the Ti-Pt-Zn compound Ti₃PtZn₂ (P4mm) was studied in r2SCAN meta-GGA, where its field gradient Vzz (Pt) equals -15.2 ×10²¹ V/m² and its field gradient's asymmetry (Pt) equals 0.00. Within r²SCAN+SOC, V4MoMn5 (P4/mmm) is found to have a magnetic anisotropy constant of 0.063 MJ/m³, a magnetic anisotropy energy of 0.0058 meV per magnetic atom, a magnetic anisotropy field of 0.74 T, a magnetic hardness parameter of 1.31 and a bound on the energy product of 9 kJ/m³.